Calculated properties

| formula | system | theory | remark | net W growth per cycle at 200 °C [atoms/nm²] |
|---|---|---|---|---|
| thermal atomic layer deposition of W on W(110) from WOCl$_{4}$ and CH$_{3}$CH(CH$_{3}$)OH, with WOCl$_{4}$ dosed first | doses: 10 Pa for 2 s then 100 Pa for 10 s, with 5 s purges | a mean-field microkinetic model on rev-vdW-DF2 (worse than guessing on published processes) | this model missed its lab check; no growth of W, with solid WCl3 favoured; that may be false, as this functional puts deposition too far uphill | 0.00 |